First-principles data

r²SCAN gives BaIr4Ge6 (I-42m) an intensity reflection coefficient at 450 nm of 48 %, an intensity reflection coefficient at 550 nm of 46 %, an intensity reflection coefficient at 633 nm of 48 % and an intensity reflection coefficient at 650 nm of 48 %. r2SCAN+rVV10 predicts that monoclinic Ba2InGaN (P21/m) has a stiffness coefficient c11 of 74.7 GPa, a stiffness coefficient c12 of 22.2 GPa, a stiffness coefficient c13 of 26.3 GPa, a stiffness coefficient c22 of 58.5 GPa, a stiffness coefficient c23 of 30.3 GPa and a stiffness coefficient c33 of 47.1 GPa. r2SCAN+rVV10 gives monoclinic C6H16BrN (P21) a magnitude of e²qQ/h at the Br site of 35.4 MHz and a highest nuclear quadrupole resonance frequency of bromine of 18.2 MHz. r2SCAN+rVV10 gives trigonal Cs3Pb2CdBr9 (P-3m1) a me* of 0.29 m0. HSE06 predicts that Ba2BeSb2 (Ibam) has a calculated band-gap energy of 0.89 eV. r²SCAN gives orthorhombic Fe2ZrAl (Pmma) a mean Bader charge on iron atoms of -0.77 e, a mean Bader charge on zirconium atoms of 1.31 e and a mean Bader charge on aluminum atoms of 0.22 e. r²SCAN gives trigonal BaZn2F6 (P-31m) a volume of 15.4 Å^3/atom. r²SCAN predicts that tetragonal CuAu7Ga2Sb2 (I4/mmm) has a density of states at the Fermi level of 0.35 per eV per atom.